Simulation summary

| formula | symmetry | case | theory | remark | result |
|---|---|---|---|---|---|
| CaNb11Au4 | Immm | close pair | HSE06 | doubtful: it includes the strain energy of another functional's geometry | E(pair) − E(isolated defects) -0.400 eV |
| TiNb2Sn intermetallic | No. 131 | neutral V_Ti, pure-element reservoirs, 32-atom supercell | r2SCAN+SOC | doubtful: it includes the strain energy of another functional's geometry | formation enthalpy 2.11 eV |
| vanadium aluminum germanide (V8AlGe2) | No. 12 | (110) surface plane, 7.9-Å-thick slab | PBEsol | - | work function Φ 3.97 eV |
| iron gallium germanide (Fe14GaGe) | No. 65 | neutral V_Fe (site 2 of 6), pure-element reservoirs, 32-atom supercell | PBEsol | - | formation enthalpy 2.45 eV |
| CoAuAgSn2 intermetallic | No. 156 | (11-20) surface plane, 4.3-Å-thick slab | HSE06 | - | density of states within about 0.2 eV of the Fermi energy 0.237 states/eV per atom; highest spin magnetic moment among all atomic sites 1.981 Bohr magnetons |
| LaZn2In | - | (001) film, about 8 Å thick (on the ordered crystal's own axes), with Sn for the outermost In | BEEF-vdW | - | work function Φ 3.54 eV |
| Zr2Sb | I4/mmm | (100) surface, 10.2 Å film | TM | - | density of states within about 0.2 eV of the Fermi energy 1.069 states/eV per atom |
| Ca3SiO | No. 74 | Cr_Ca (11-fold site), site fraction 1/18 | PBEsol | - | substitutional energy 2.98 eV |
| Ba2IrPdIn4 intermetallic | No. 38 | - | SCAN+rVV10 | - | computed E_gap 0.00 eV |
| IrRh3 | I4/mmm | - | HSE06 | - | computed E_gap 0.00 eV |
| Ca2Zn4GeSi3 | No. 115 | neutral V_Zn (site 1 of 3), 30-atom host supercell | HISS | - | density of states within about 0.4 eV of the Fermi energy 0.193 states/eV per atom |
| 4H-SnS2 | P63mc | As substituting for Sn, 1 in 8 | r2SCAN | doubtful | net spin magnetisation per cell 0.125 Bohr magnetons; highest spin magnetic moment among all atomic sites 0.016 Bohr magnetons |
| Li3Ta2NbCo3Al3 | Imm2 | - | evGW0@PBEsol | - | computed E_gap 0.77 eV |
| zirconium aluminum nitride (Zr3AlN) | - | (110) thin film, t ≈ 10 Å, outermost Al atoms replaced with Ga | HSE06 | - | density of states within about 0.2 eV of the Fermi energy 0.553 states/eV per atom |
| calcium iridium boride (CaIrB) | No. 12 | (110) surface plane, 10.9-Å-thick slab | LDA | doubtful: it includes the strain energy of another functional's geometry | surface energy γ 1.51 J m-2 |
| Pt2Sn3 | R-3c | - | r2SCAN+SOC | doubtful: it includes the strain energy of another functional's geometry | formation enthalpy -0.44 eV atom⁻¹ |